Computed values

Pb3Si2 (space group R-3m) by DFT-PBEsol -> elastic stiffness c33 78.40 GPa, elastic stiffness c44 16.28 GPa, isotropic Poisson ratio (VRH) 0.296, longitudinal sound velocity vl (polycrystalline) 3.086 km s⁻¹, polycrystalline transverse sound velocity 1.661 km s⁻¹, Debye characteristic temperature from elastic data 174.4 K
Ca2SnGeSe4 (space group P2/m) by DFT (LDA) (remark: doubtful: it includes the strain energy of another functional's geometry) -> ΔHf -1.14 eV per atom
Ag3Si (space group Pmm2) by DFT-HSE06 -> N(E) within ~0.2 eV of EF 0.241 states/eV per atom, average electron speed at the Fermi level 10.99 10⁵ m/s
ScTi2InN (space group P4/mmm) by DFT-PBEsol -> atomic volume 15.2 Å³/atom
Sr6Ca2N4Se (space group R3m), +0.8% biaxial strain in the (0001) plane by DFT-r2SCAN -> atomic volume 27.0 Å³/atom
CaZnO2 (space group P-4m2) by WC -> calculated band-gap energy 1.15 eV
Gd3CuAg2O6 (space group C2/m) by DFT-r2SCAN -> isotropic Poisson ratio (VRH) 0.383, longitudinal sound velocity vl (polycrystalline) 4.694 km s⁻¹, polycrystalline transverse sound velocity 2.042 km s⁻¹, Debye characteristic temperature from elastic data 267.9 K
Li3GaP2O8 (space group C2/m) by r2SCANh -> calculated minimum direct band gap 6.307 eV
InAl3Sb4 (space group Amm2) by DFT-r2SCAN -> lowest zone-center optical phonon frequency (negative if imaginary) 39.99 1/cm, average lattice thermal conductivity at 300 K 22.15 W/m·K, isotopically pure lattice thermal conductivity κ_pure at 300 K, averaged over x, y and z 22.52 W/m·K
Na2CaCl4 (space group Cmmm) by HISS+SOC -> calculated minimum direct band gap 7.436 eV
Ca2Rh3As (space group R-3m), +1% biaxial strain in the (0001) plane, other dimensions held by DFT-r2SCAN -> N(E) within ~0.2 eV of EF 0.495 states/eV per atom, strain energy 3.062 meV atom⁻¹, average in-plane normal stress (+ tensile, − compressive) 2.689 GPa
HgZn3Te2S2 (space group Cm) by r2SCAN+D3(BJ) -> electron effective mass m* 0.12 m_e
Cr3Si-type Ti3Pt, +2% (111) biaxial strain by DFT-r2SCAN (remark: without LO-TO splitting) -> highest optical phonon frequency at Γ 305 1/cm
Ni3Ge (space group P63/mmc), -1.2% uniaxial strain along [1-100] by DFT-r2SCAN -> mean transverse normal strain 0.375 %
Mg3CdO4 (space group P-6m2) by SevenNet-l3i5 (machine-learned potential) -> elastic stiffness c44 68.04 GPa, isotropic Poisson ratio (VRH) 0.348, longitudinal sound velocity vl (polycrystalline) 6.587 km s⁻¹, polycrystalline transverse sound velocity 3.181 km s⁻¹, Debye characteristic temperature from elastic data 454.6 K
Hf2CoP (space group Amm2) by SevenNet-0 (machine-learned potential) -> atomic volume 16.2 Å³/atom
Li2MgIr3Ni3Ga3 (space group Imm2) by DFT-r2SCAN -> density 11.05 g cm⁻³, mean nearest-neighbour (NN) spacing 2.506 Å, unit cell dimension a 4.139 Å, b-axis length 12.41 Å, unit-cell parameter c 5.853 Å, avg. distance from Mg to its 8 NNs 2.571 Å
baddeleyite-type TiO2 (space group P21/c) by TM -> calculated band-gap energy 2.43 eV [lab value: TiO2 (tetragonal): band gap 3.05 eV]
WC-type NbN by DFT-PBEsol (remark: without LO-TO splitting) -> highest optical phonon frequency at Γ 548 1/cm
BaSrMg2SeS3 (space group Pmm2) by DFT (LDA) -> ΔHf -1.82 eV per atom
Zn4Se3Te (space group Cm) by DFT-PBEsol -> ΔHf -0.58 eV per atom
Sr2ZnPbS4 (space group P2/m) by DFT (LDA) -> atomic volume 23.3 Å³/atom
Ga7PAs6 (space group I-4m2) by MACE-MPA-0 (machine-learned potential) -> GH 35.58 GPa, aggregate Young's modulus Y (VRH) 90.79 GPa, elastic stiffness c11 124.1 GPa, elastic stiffness c12 29.16 GPa, elastic stiffness c13 52.14 GPa, elastic stiffness c33 92.81 GPa
Sr3Sc2O5S (space group P4/mmm) by r2SCAN+D3(BJ)-ATM -> ΔHf -3.33 eV per atom